r2SCAN run on MnNaRbF5 [Pmmm] finished: largest spin moment on one atom = 3.724 μB
HSE06 run on Rh2LaO6 [P-31m], +2.4% biaxial strain in the (10-10) plane, other dimensions held finished: largest spin moment on one atom = 0.783 μB
HSE06 run on CrN [I4/mmm] finished: largest spin moment on one atom = 2.728 μB; vs experimental value: CrN (phase not stated): ordered moment 2.36 μB (for Cr, 4.2 K, low-temperature distorted phase, neutron diffraction)
HSE06 run on TiIn2CoO6 [R3], +2.25% biaxial strain in the (0001) plane, other dimensions held finished: largest spin moment on one atom = 2.720 μB
HSE06 run on MnAg2SiS4 [I-42m], spins up-up-down finished: largest spin moment on one atom = 4.255 μB, energy relative to the parallel start = -2.785 meV per Mn atom
PBEsol run on FeRbCs2F6 [I4/m], spins ferromagnetic finished: largest spin moment on one atom = 3.910 μB
LDA run on MnMg4Se4Te [I-4] finished: largest spin moment on one atom = 4.153 μB, magnetocrystalline anisotropy (positive for an easy axis) = -0.001 meV/atom, magnetocrystalline anisotropy per volume (positive for an easy axis) = -0.005 MJ/m³, orbital moment of the most magnetic element = 0.022 μB
PBEsol run on Al4V [Im-3m] finished: largest spin moment on one atom = 0.705 μB, Poisson's ratio (Hill average) = 0.253, longitudinal speed of sound in a polycrystal = 7.239 km/s, transverse speed of sound in a polycrystal = 4.165 km/s, elastic Debye temperature = 510.4 K
HSE06 run on CoC4N2H4Br2 [Cmmm] finished: largest spin moment on one atom = 0.911 μB
vdW-DF2 run on PbNiC2O6 [R-3m], at 2.5 GPa finished: largest spin moment on one atom = 1.645 μB
WC run on PtU [Cmcm], +1.2% biaxial strain in the (001) plane (remark: doubtful: a label or description may not fit the structure that was computed) finished: largest spin moment on one atom = 0.824 μB
r2SCAN run on FrCrF6 [R-3m], spins alternating (10-10) planes finished: largest spin moment on one atom = 1.140 μB, energy relative to the ferromagnetic start = 9.94 meV per Cr atom